First-principles data

Within DFT (PBEsol), neutral Pt on the Al site (Pt_Al) in Sr₃Pt₄Al₄ in I-42m (33 atoms per supercell) is found to have an average DOS within approximately ±0.4 eV of the Fermi level of 0.430 states/eV per atom.
Li substituting for Pd (next to 3 Cd and 6 La) in LaPdCd in P31m (1 in 9) was studied in hybrid DFT (HSE06), where its average DOS within approximately ±0.4 eV of the Fermi level equals 0.612 states/eV per atom.
Within DFT (PBEsol), neutral Ag on the Pd site (Ag_Pd) (site 1 of 3) in Pd₃AgSe₆ in R3 (40 atoms per supercell) (remark: doubtful) is found to have an average DOS within approximately ±0.4 eV of the Fermi level of 0.458 states/eV per atom.
WMoS₂Te₂ in P2₁/m was studied in rVV10, where its average DOS within approximately ±0.4 eV of the Fermi level equals 0.344 states/eV per atom.
A Ga dopant on a Pt site (Ga_Pt) in Pt₂Ni₃ in I4/mmm (1-in-10 replacement) was studied in r2SCAN+rVV10, where its average DOS within approximately ±0.4 eV of the Fermi level equals 1.060 states/eV per atom, its spin polarization near the Fermi level equals -59.84 %, its net spin magnetization integrated over the cell equals 13.38 μB and its highest spin moment of any atom equals 0.843 μB.
A neutral Cu vacancy in MgTiCu4 in F-43m (24-atom cell) was studied in MS2, where its average DOS within approximately ±0.4 eV of the Fermi level equals 0.677 states/eV per atom.
Be substituting for Al in MoAl12 in Im-3 (1 in 48) was studied in r2SCAN+SOC (remark: doubtful), where its average DOS within approximately ±0.4 eV of the Fermi level equals 0.321 states/eV per atom.
Neutral Fe on the Mo site (Fe_Mo) in MoFe₄ in I4/m (25 atoms per supercell) was studied in DFT (LDA) (remark: doubtful), where its average DOS within approximately ±0.4 eV of the Fermi level equals 0.704 states/eV per atom, its spin polarization near the Fermi level equals 3.23 %, its net spin magnetization integrated over the cell equals 45.41 μB and its highest spin moment of any atom equals 2.324 μB.
A neutral native O interstitial (Oᵢ) in Zr₈C₄O in P-4m2 (26 atoms per supercell) was studied in MVS, where its average DOS within approximately ±0.4 eV of the Fermi level equals 0.459 states/eV per atom.
Sc₄InSnC₂ in P-6m2 was studied in r2SCAN+D3(BJ)-ATM+SOC, where its average DOS within approximately ±0.4 eV of the Fermi level equals 0.360 states/eV per atom.
Within optB88-vdW, a neutral V vacancy in Tl2VF6 in Fm-3m (36-atom cell) is found to have an average DOS within approximately ±0.4 eV of the Fermi level of 0.415 states/eV per atom, a net spin magnetization integrated over the cell of 0.002 μB and a highest spin moment of any atom of 0.000 μB.
Ba2Pt3AuGa4 in P-4m2 was studied in hybrid DFT (HSE06), where its average DOS within approximately ±0.4 eV of the Fermi level equals 0.465 states/eV per atom.